{"compound": "W-phase MgYZn2", "method": "PBEsol, harmonic", "lowest non-acoustic phonon frequency at Γ using the PBEsol functional (negative values denote imaginary modes) [cm⁻¹]": 122, "highest Γ-point phonon frequency without LO-TO splitting (PBEsol) [cm⁻¹]": 225, "lowest phonon frequency at cell-doubling q-points (PBEsol, negative if imaginary) [cm⁻¹]": 61, "largest imaginary phonon frequency from PBEsol (shown as negative, 0 if none) [cm⁻¹]": 0, "upper edge of the PBEsol phonon spectrum [cm⁻¹]": 240, "average phonon frequency (PBEsol) [cm⁻¹]": 150}
{"compound": "PtAu4", "space_group": "I4/m", "system": "element: Au", "method": "PBEsol, harmonic", "lowest non-acoustic phonon frequency at Γ using the PBEsol functional (negative values denote imaginary modes) [cm⁻¹]": 83, "highest Γ-point phonon frequency without LO-TO splitting (PBEsol) [cm⁻¹]": 145, "lowest phonon frequency at cell-doubling q-points (PBEsol, negative if imaginary) [cm⁻¹]": 44, "largest imaginary phonon frequency from PBEsol (shown as negative, 0 if none) [cm⁻¹]": 0, "upper edge of the PBEsol phonon spectrum [cm⁻¹]": 164, "average phonon frequency (PBEsol) [cm⁻¹]": 99}